Calculated properties

1. α-cristobalite SiO₂(101) with 4.9 single Si-OH groups per nm², reaction O-H* + SbBr3 → O-SbBr2* + HBr (first ligand exchange), 1.63 nm² cell: transition-state theory on r²SCAN+rVV10 (remark: this method missed its lab check on barriers; a higher saddle may lie on the way; the products lie above the transition state) log10 of the rate constant of crossing the barrier in s⁻¹ (from the adsorbed state, 300 °C) 6.5, log10 of the rate constant of crossing the barrier in s⁻¹ (from the adsorbed state, 400 °C) 7.4
2. first transition state in the aqueous cleavage of the Si-N bond of Si(SiH3)3-NHSiH3 (a cluster model of silicon-rich nitride) by HF with H3O⁺, 3 further explicit waters, etchant at 1 mol/L, its parts already together, associative path; at this point: Si-F forms and 2 H transfers: B3LYP-D4/C-PCM Si-N distance (bond to the leaving group) 1.932 Å, magnitude of the imaginary frequency 122 cm-1, Si-F distance (forming bond) 2.388 Å, angle between the forming bond and the bond to the leaving group 180 degrees
3. orthorhombic platinum silicide [No. 62], MnP-type structure, axes b < a < c, in shear on (101) along [010], other stresses relaxed: r²SCAN (remark: in r2SCAN the structure is unstable, or nearly so, even before it's strained) strain energy (at 1.4% shear strain) 0.6 meV/atom, strain energy (at 3.5% shear strain) 3.8 meV/atom, strain energy (at 7% shear strain) 14.7 meV/atom, strain energy (at 10.5% shear strain) 31.0 meV/atom, strain energy (at 12.2% shear strain) 40.7 meV/atom, strain energy (at 14% shear strain) 50.9 meV/atom
4. Pt/a-SiO₂/Pt junction with (111)-oriented electrodes, Si atom (bonded to 4 O at 1.62 to 1.63 Å; 3.0 Å into the amorphous SiO2 from the electrode's outer plane) in a stack: r²SCAN (remark: one small model of the interface; the stack has a lower, rebuilt form) Bader charge of Si (ground state) 3.35 e, gain of electrons on the atom with a core hole (in the bands within about 1 eV of the Fermi level) 0.01
5. bixbyite In2O3 [Ia-3], Se on O's site, charge +1, spin 1/2, about C1 symmetry, nucleus: Se with 1 O at 2.36 Å and 4 In at 2.42 to 2.90 Å, part of the defect and with the most spin: HSE06 (remark: this charge is never the stable one; the isotropic part lacks core polarization; in a test radical the isotropic part was over 25% off the all-electron value) isotropic ⁷⁷Se hyperfine coupling a 388 MHz, axial ⁷⁷Se hyperfine coupling b (A∥ = a + 2b) 224 MHz
6. a single Ti adatom on Os(0001): RPBE (remark: the same calculation in r2SCAN+rVV10 missed its lab check on barriers) hopping diffusion barrier in the easiest direction 0.396 eV
7. amorphous La2O3, reaction La-O + HCl → La-Cl + H-O of one molecule with one La-O bond, at one 2.41 Å bond picked as typical, with the attacked La bonded to 6 O, and the leaving O to 4 La at angles of 95°, 98° and 110° to the bond: r²SCAN+rVV10 (remark: a learned potential made the glass; other bonds change too; the molecule falls apart with no barrier; the attacked bond doesn't fully break) zero-point correction to the reaction energy (from the free gas and the empty glass) 0.16 eV
8. rutile tin dioxide, substitutional mercury on the tin site, net spin 2 μB at charge 0 and 1 μB at charge -1: HISS mass-weighted displacement ΔQ between the charge states (0/-1) 1.65 amu^½ Å, largest displacement of an atom between the charge states (0/-1) 0.17 Å
9. Hf(NMe2)4 adsorbed on bare TiC(100), coverage 0.82 per nm², intact: r²SCAN+rVV10 deformation energy of the surface 0.48 eV, deformation energy of the adsorbate 1.93 eV, interaction energy of the deformed adsorbate and surface -5.04 eV, nonlocal dispersion term of the adsorption energy -1.22 eV
10. initially clean TiN(100) with 1.4 F atoms added per nm², recoil ejection of TiF from the surface, kick along the outward normal to the group TiF as a whole, which has 5 Ti-N bonds to the surface and whose Ti lies 1.83 Å below the highest atom, 0.71 nm² cell at 0 K, one trajectory after a recoil of 8.762 eV: r²SCAN molecular dynamics magnetic moment within the TiF's atomic spheres (at 149.82 fs) 1.97 μB
11. the reaction N2H4* → 2 NH2* on Ru(10-15) precovered with 1.2 dmpd per nm², 1.69 nm² cell, dmpd: 2,4-dimethylpentadienyl: optB88-vdW//rev-vdW-DF2 (remark: the same calculation in rev-vdW-DF2 missed its lab check on clean surfaces' barriers; any barrier to entering the layer is left out) energy of the transition state relative to the gas-phase reactant -1.35 eV
12. amorphous ternary oxide containing indium and gallium in a mole ratio of 1 to 5, O atom (neighbours Ga at 1.84 Å (which has 4 O), Ga at 1.84 Å (4 O), Ga at 1.96 Å (5 O); 2.37 Å from the defect) at an O vacancy (charge +2; the missing O was bonded to 3 Ga; nearest metals Ga at 2.1 Å, Ga at 2.3 Å, Ga at 2.7 Å, Ga at 2.7 Å and Ga at 3.8 Å): LAK with a full core hole on r²SCAN geometries (remark: such values missed their lab check; a learned potential made the glass) shift of the onset of the O K-edge absorption (relative to the same atom without the defect) 0.33 eV, shift of the centroid of the O K-edge absorption (relative to the same atom without the defect) 0.18 eV
13. amorphous mixed oxide of indium, gallium and zinc in the atomic proportions 2:1:2, Zn atom (bonded to 4 O; 3.88 Å from the defect) at interstitial H (charge -1; as a hydroxyl; nearest metals Zn at 2.5 Å, In at 2.8 Å, In at 3.0 Å, In at 3.1 Å and Zn at 3.2 Å): HSE06 on r²SCAN geometries (remark: such values missed their lab check; a learned potential made the glass; metals trap two of the electrons, and in HSE06 such forms are almost never as stable as charge +1) quadrupole coupling C_Q of ⁶⁷Zn -19.4 MHz
14. free-standing (101) slab of tetragonal (P42/nmc) Hf₀.₅Zr₀.₅O₂ with 6 cation layers, indexed on a 3.6 × 3.6 × 5.2 Å cell, Hf and Zr in alternate planes, bare, doped with 2 Ga for Hf and 1 O vacancy per 45 Å² cell, dopants in the second cation layer: one-shot HSE06 on r²SCAN+rVV10 orbitals and geometries (remark: not checked against measurements; the doped film is only metastable) solution energy (taking up β-Ga2O3 and giving off monoclinic HfO2) 0.443 eV per Ga
15. outward diffusion of nitrogen at the Mo/Si-terminated tetragonal MoSi₂(110) surface, the most weakly bound atom of an adsorbed layer of 5.6 N atoms/nm² (3 per cell), with the others left on the surface, from its most stable site 2.15 to 4.3 Å deep to that up to 2.15 Å deep: BEEF-vdW + harmonic transition-state theory on rescaled rev-vdW-DF2 geometries and vibrations (remark: not checked against measurements) log10 of the rate constant in s⁻¹ (200 °C) 7.6, log10 of the rate constant in s⁻¹ (300 °C) 8.6, log10 of the rate constant in s⁻¹ (400 °C) 9.3
16. the aqueous cleavage of the Si-O bond of Si(OSiH3)(OH)2-OSiH3 (a cluster model of SiO2) by HF2⁻, 6 further explicit waters, etchant at 1 mol/L, associative path: PBE0-D3(BJ)/SMD//B3LYP-D4 (remark: this method missed its lab check; in ωB97M-V/SMD it lies below a neighboring minimum, so is no barrier from that side) Gibbs energy of the second transition state relative to the separated reactants (H transfer, 25 °C) 38.4 kJ/mol